First-principles data

At the HSE06 hybrid DFT level, CaAu2AgAl2 (space group P-3m1) shows a calculated energy band gap of 0.00 eV.

According to rev-vdW-DF2, a two-dimensional (2D) nanosheet of MgSn7O8 (space group No. 38) (1-layer-thick film) has an average nearest-neighbor distance ⟨dNN⟩ of 2.159 Å, a height difference Δz between the highest and lowest atoms of 2.409 Å, a unit-cell parameter a of 7.637 Å and a b of 7.680 Å.

At the HSE06 hybrid DFT level, EuTa2O6 (space group No. 123) shows a density of states within about 0.4 eV of the Fermi energy of 0.383 states/eV per atom, a spin polarisation of the electronic states near the Fermi level of 98.48 % and a maximum spin magnetic moment on a single atom of 6.857 μ_B.

According to HISS, a two-dimensional (2D) nanosheet of Sn2SSe3 (space group No. 8) (1-layer-thick film) (remark: doubtful) has a CBM depth below vacuum of 5.07 eV.

According to r2SCAN meta-GGA, a (10-10)-oriented C14 TiCr2 surface (film thickness 4.2 Å) has a vacuum work function of 3.89 eV.

According to HSE06 hybrid DFT, a vanadium atom occupying a niobium lattice site in Nb3S4 (space group No. 176) (site fraction 1/12) has a density of states within about 0.4 eV of the Fermi energy of 0.308 states/eV per atom.

At the HSE06+D3 level, a two-dimensional (2D) nanosheet of SnPtSSe3 (space group No. 8) (2 ML) shows a cleavage energy of 0.27 J/m².

At the r2SCAN meta-GGA level, Hf3Nb3B4 (space group Amm2) shows a density of states within about 0.4 eV of the Fermi energy of 0.590 states/eV per atom and a mixing energy relative to Nb3B2 and Hf3B2 in the P4/mbm structure of -10.26 meV per atom.

At the DFT (PBEsol) level, a (10-10)-oriented Pt3Cu2 surface (space group No. 164) (film thickness 4.7 Å) shows a surface energy σ of 2.26 J/m².

According to HISS+SOC, a sheet of AlSiTe (space group R-3m) (1 layer) has a calculated lowest direct band-gap energy E_dir of 2.780 eV.

At the DFT (PBEsol) level, a (010)-oriented Au3Sn2Bi surface (space group No. 11) (film thickness 6.3 Å) shows an average nearest-neighbor distance ⟨dNN⟩ of 2.765 Å, a film thickness t from the outermost nuclear positions of 4.673 Å and a shortest interatomic distance of 2.708 Å.

At the DFT (PBEsol) level, the In_Si defect in SrNiSi2 (space group No. 166) (site fraction 1/16) shows an energy of substitution of 1.15 eV.

According to HSE06 hybrid DFT, the (11-20) surface of SrAuAg2 (space group R3m) (4.7 Å film) has a density of states within about 0.2 eV of the Fermi energy of 0.252 states/eV per atom.

According to DFT (PBEsol), a (001)-oriented Co2Pt surface (space group No. 141) (film thickness 5.5 Å) (remark: doubtful) has a net magnetic moment μ of 1.42 μ_B/atom.

At the r²SCAN+D3(BJ) level, a neutral W vacancy (site 3 of 3) in NbW3S5Se3 (space group P3m1) (36-atom cell) shows an average outward breathing displacement of the defect's nearest neighbours of 0.022 Å and a greatest distance moved by any host atom of 0.167 Å.

At the HISS level, a (110)-oriented Pt4PdZn5 surface (space group No. 123) (film thickness 8.0 Å) shows a calculated energy band gap of 0.00 eV.